First-principles data

According to r²SCAN, orthorhombic Mg2In4AlZnSn4 (space group I222) has a mean distance from Al to its 12 nearest neighbours of 3.120 Å.
According to r²SCAN, orthorhombic Zr6Al2InN3 (space group Cmcm) has a mean distance from Al to its 12 nearest neighbours of 3.142 Å.
According to GGA-PBEsol, Pd2Au12AlIn (space group Cmmm) has a mean distance from Al to its 12 nearest neighbours of 2.828 Å.
At the r²SCAN level, monoclinic Ag4Al2Ga (space group Pm) shows a mean distance from Al to its 12 nearest neighbours of 2.852 Å and a mean distance from Ga to its 12 nearest neighbours of 2.859 Å.
At the GGA-PBEsol level, monoclinic Ag8Al3Ga (space group Cm) shows a mean distance from Al to its 12 nearest neighbours of 2.835 Å and a mean distance from Ga to its 12 nearest neighbours of 2.842 Å.
According to r²SCAN, monoclinic Sc6Pt4AlGa (space group C2/m) has a mean distance from Al to its 12 nearest neighbours of 2.962 Å and a mean distance from Ga to its 12 nearest neighbours of 2.978 Å.
According to r²SCAN, orthorhombic CdIrAlSn (space group Cmc21) has a mean distance from Al to its 12 nearest neighbours of 3.005 Å.